N dangling bond (backed by two Si) with added H near the interface of Si₃N₄ on the polar faces of Al₀.₂₅Ga₀.₇₅N, N-face (0001̄) Al₀.₂₅Ga₀.₇₅N/a-Si₃N₄ interface 2, 2.6 Å into the Si₃N₄
functional: r²SCAN
remark: one site in one model; a lower structure may be missing; the defect moves or rebonds away from this site; not checked against measurements
E_bind(H) referenced to H interstitial 5.7 Å deep in a-Si₃N₄, E_F = E_C of Al₀.₂₅Ga₀.₇₅N, positive for binding: 0.15 eV